{"compound": "O at the Σ5 (310)[001] symmetric tilt grain boundary in fcc Ir", "system": "1.07 solute atoms per nm²", "method": "RPBE", "remark": "the same calculation in r2SCAN missed its lab check", "segregation energy from its most stable site in bulk Ir (negative if bound) (most stable site) [eV]": -1.41}